Simulation summary

At the r²SCAN level, PtRuSc2 [P4/mmm, tetragonal] shows a Sc 3d projected DOS at the Fermi level (states/eV per Sc atom) of 0.20, a Ru 4d projected DOS at the Fermi level (states/eV per Ru atom) of 0.13 and a Pt 5d projected DOS at the Fermi level (states/eV per Pt atom) of 0.093.

According to r²SCAN, Ru5V4Zn [P4/mmm, tetragonal] has a V 3d projected DOS at the Fermi level (states/eV per V atom) of 1.19, a Ru 4d projected DOS at the Fermi level (states/eV per Ru atom) of 0.43 and a Zn 3d projected DOS at the Fermi level (states/eV per Zn atom) of 0.011.